DFT results

N12 gives S2 Se1 Si2 [Cc, monoclinic] a mean atomic volume of 28.2 Å³ per atom.